* Pr₂Pt₃Si₅ (space group Ibam, No. 72): r²SCAN enthalpy of formation -1.04 eV atom⁻¹
* MgCrV(PO₄)₂(OH)₂ (space group P1̄, No. 2): Boltzmann equation in r²SCAN+U (remark: without scattering by spins) κ_lat anisotropy ratio (max/min) at 300 K from BTE calculations using r2SCAN with a Hubbard U correction 1.61, minimum over directions of the lattice thermal conductivity κ_l at 300 K from Boltzmann transport using r2SCAN with a Hubbard U correction 8.32 W/mK, average lattice thermal conductivity at 300 K from the Boltzmann transport equation with r2SCAN+U 11.23 W/mK, mean phonon thermal conductivity κ_ph at 300 K and 50 nm grain size calculated using r2SCAN with a Hubbard U correction 6.3 W/mK
* Mg5In2 (space group Ibam): r²SCAN K_0 45 GPa
* LaWBO₆ (space group P2₁, No. 4): HSE magnetization M 0.00 Bohr magnetons per atom
* Ca2Ga2SiO6(OH)2 (space group I-42m), (100) surface: r²SCAN+rVV10 VBM depth below vacuum 5.97 eV
* Fe2Ni3 (space group I4/mmm): r²SCAN, Reuss's bound at 300 K r2SCAN Reuss-averaged bulk modulus at 300 K 188.8 GPa
* Sc₃O₂N (space group Immm, No. 71): linear response in r²SCAN λ 0.424
* Lu₃CuO₆ (space group P1̄, No. 2): perturbation theory (r²SCAN+U) ε_∞ used in AMSET 6.1
* CuCd₂(PO₄)₂ (space group P1̄, No. 2): r²SCAN+U (remark: the magnetic order is undecided) maximum on-site magnetic moment 0.72 μ_B, saturation magnetization 0.00 T, energy gain of the FM state over the most stable alternative spin configuration 0.0 meV per magnetic atom
* NaAg₂GaF₆ (space group P2₁/c, No. 14): r²SCAN0 magnetization M 0.00 Bohr magnetons per atom
* NaTl2Pb (space group I4/mmm): r²SCAN calculated density 9.33 g cm⁻³, decomposition energy ΔE_d (compound minus competing phases) 12 meV atom⁻¹, cohesive energy per atom 2.14 eV atom⁻¹, D(E_F) 0.42 per eV per atom
* Zr₅Sn₃ (space group P6₃/mcm, No. 193): r²SCAN+rVV10, for the best-conducting or the mean polarisation (remark: above a zero of ε1 at 1.04 eV that is too damped to count) lowest plasmon energy ħω_p (highest-conductivity or averaged polarization) 16.23 eV
* PbBiO₂I (space group Cmcm, No. 63): AMSET (on r²SCAN's bands) μ_e in the photodiode 24.8 cm² V⁻¹ s⁻¹, hole drift mobility in the photodiode 4.8 cm² V⁻¹ s⁻¹
* 1T-PtS₂ (space group P3̄m1, No. 164): PBEsol, with HSE06's band energies electron weighted mobility μ_w (mobility × DOS mass^(3/2)) 640 cm² V⁻¹ s⁻¹, mobility of electrons along the unique axis c of a uniaxial crystal 320 cm² V⁻¹ s⁻¹
* SrLa2O4 (space group Fd-3m): derived from AMSET without the carriers' screening of phonons (r²SCAN's bands fitted to HSE06's, with spin-orbit coupling), and from the phonons' Boltzmann equation (r²SCAN) n-type zT_max at 900 K with κ_lat extrapolated from 300 K 0.1206
* PtBi2 (space group P31m): r²SCAN second-highest principal plasma energy divided by the highest 0.76, integrated solar absorptance A_sol of an optically flat surface 36 %, T_vis (daylight, 10 nm thick film) 14 %, localised surface plasmon Q factor (−ε_1/ε_2) for 633 nm light 0.15, optical reflectivity at a wavelength of 633 nm 64 %, reflectance difference between polarizations at 633 nm 0 points
* Th2Rh2Hg (space group P4/mbm): r²SCAN second-highest principal plasma energy divided by the highest 0.88, integrated solar absorptance A_sol of an optically flat surface 39 %, T_vis (daylight, 10 nm thick film) 22 %, localised surface plasmon Q factor (−ε_1/ε_2) for 633 nm light 0.21, optical reflectivity at a wavelength of 633 nm 62 %, reflectance difference between polarizations at 633 nm 2 points
* CaThV₂O₈ (space group I4̄m2, No. 119): HSE computed direct band gap 4.67 eV, calculated density 4.91 g cm⁻³, decomposition energy ΔE_d (compound minus competing phases) -61 meV atom⁻¹
* Cd3BeTe4 (space group I-42m): HSE magnetization M 0.00 Bohr magnetons per atom
* Bi₃MgO₆ (space group R3̄, No. 148): r²SCAN, for the best-conducting or the mean polarisation (remark: above a zero of ε1 at 0.70 eV that is too damped to count) lowest plasmon energy ħω_p (highest-conductivity or averaged polarization) 10.02 eV
* orthorhombic Bi₂SiO₅ (space group Cmc2₁, No. 36): r²SCAN, of the electrons alone, at long wavelengths optical anisotropy Δn 0.143, real part of the refractive index 2.146
* Ho₂O₂(CN₂) (space group P3̄m1, No. 164), (011̄1) facet: r²SCAN+rVV10 (remark: 4f levels left out) VBM depth below vacuum 5.74 eV
* Sc₂VCo₃ (space group R3̄m, No. 166): r²SCAN calculated density 6.40 g cm⁻³, decomposition energy ΔE_d (compound minus competing phases) 43 meV atom⁻¹, cohesive energy per atom 4.70 eV atom⁻¹, D(E_F) 0.67 per eV per atom
* Sr₅Bi₃ (space group P6₃/mcm, No. 193): r²SCAN+rVV10 K_0 31 GPa
* Mg₂SnSe₄ (space group Pnma, No. 62), gap: G0W0, wavelength: 532, height: 106: r²SCAN with the gap of G0W0@r²SCAN, with independent particles max. principal RI (λ = 532 nm) 2.74
* Ba₃Mo₂O₉ (space group C2/c, No. 15): HSEsol (remark: without LO-TO splitting) highest phonon wavenumber at q = 0 (without LO–TO splitting) 904 cm⁻¹
* Rh₃Te₂ (space group Cmcm, No. 63): vdW-DF3-opt2 calculated density 10.35 g cm⁻³, decomposition energy ΔE_d (compound minus competing phases) 44 meV atom⁻¹, D(E_F) 0.69 per eV per atom
* Ca₂AuZn₃ (space group Cm, No. 8): r²SCAN K_0 58 GPa
* SrPtSn3 (space group I4mm), (101) surface: r²SCAN E_surf 0.67 J/m^2
* rock-salt CeAs, (100) facet: r²SCAN E_surf 0.68 J/m^2
* ZnTiNb₂O₈ (space group P2, No. 3): DD-RSH-CAM with spin-orbit coupling computed energy by which the lowest direct gap exceeds the band gap with the DD-RSH-CAM functional 0.03 eV
* 9R-BaMnO₃, gap: own, wavelength: 365, period: 100, width: 30, height: 150: r²SCAN, with independent particles thin-film refractive index (n) at λ = 365 nm 2.89, Im(ñ) of the film at 365 nm 1.09